Within r²SCAN, CsCuAu4 (space group Cmmm) is found to have an E_f of -0.12 eV per atom. a (101)-oriented Rh3CsO6 surface (space group No. 12) was studied in r²SCAN, where its WF equals 3.64 eV. Within HSE06+D3, SrCsSb (space group No. 62) is found to have a V/N of 41.2 Å³/atom. Within r²SCAN+U, VNiO3 (space group No. 2) is found to have a magnetic moment per atom of 0.00 μB/atom.